[PBEsol] ordered Mg0.4Zn0.6O (space group Imm2): longest distance from Zn to its first shell of neighbours = 1.984 Å